Calculated properties

| Formula | Space group | System | Method | Remark | Result | measured |
|---|---|---|---|---|---|---|
| NiW3B4 | #8 | +3.6% shear deformation between [100] and [010] | HISS | - | computed E_g 0.00 eV | - |
| AgBGeO4 | #82 | - | MACE-MPA-0+D3(BJ) (machine-learned potential) | without LO-TO splitting | ω_max(Γ) 912 cm-1 | - |
| BaPdGe3 | #107 | pressurized to 1 GPa | MACE-MPA-0 (machine-learned potential) | - | cell volume per atom 22.2 Å3/atom | - |
| La2Zn2Al4SiGe | Amm2 | - | r2SCAN | - | mean separation ⟨d⟩ between germanium and its 5 closest neighbors 2.640 angstrom | - |
| Mg2BeS3 | #9 | +1.5% shear deformation between [010] and [001] | r2SCAN | - | mean nearest-neighbour distance 2.232 angstrom; shortest S nearest-neighbour distance 2.124 angstrom; largest S–ligand distance in the first coordination shell 2.187 angstrom | - |
| Ca2MnI6 | #162 | - | HISS | - | computed E_g 4.63 eV | - |
| Ga2PAs | #156 | -1% (0001) biaxial strain | PBEsol | - | strain energy E_s 2.861 meV per atom; mean in-plane stress (negative in compression) -1.901 GPa | - |
| aluminum niobate (AlNbO4) | #30 | - | PET-OMAD-S (machine-learned potential) | - | cell volume per atom 10.1 Å3/atom | - |
| PbSnS2 | #59 | using the PbSnSe2 cell parameters | TASK | - | computed E_g 1.31 eV | unstrained PbSnS2 (Pnma): optical gap = 1.05 eV |
| CaPdN | #123 | - | r²SCAN-L | - | computed E_g 0.00 eV | - |
| ScCuSnS3 | #36 | - | PBEsol | - | harmonic mean of the directional hole effective masses 0.720 m_0; shear modulus (VRH average) 34.61 GPa; VRH Young's modulus 80.10 GPa; Poisson's ratio from the Hill-averaged bulk and shear moduli 0.157; v_L (polycrystal) 4.269 km s⁻¹; S-wave velocity of the polycrystalline material 2.723 km s⁻¹ | - |
| Mg3HgS3Se | #8 | - | PBEsol | - | computed direct band gap 1.491 eV | - |
| MgScTi | #129 | - | HSE06 | - | DOS near E_F (about ±0.2 eV) 0.681 states/eV per atom | - |
| TaAu | #123 | superlattice with a 3 + 3 repeat | PBEsol | - | out-of-plane (c-axis) ρλ product 22.70 10⁻¹⁶ Ω m² | - |
| TaTiMoRh | #99 | - | PBEsol | - | formation enthalpy -0.45 eV atom⁻¹ | - |
| Na2HgGeSSe3 | #8 | - | LDA | doubtful: the gap is so narrow that the bands may be inverted | harmonic mean of the directional hole effective masses 0.940 m_0 | - |